Calculated properties

crystal  theory  remark  0 K bond dissociation energy [eV]
reaction BH3(NH3)(g) → BH2(NH3)(g) + H(g)  B2GP-PLYP-D3(BJ)//ωB97X-D3(BJ)  not checked against measurements  4.26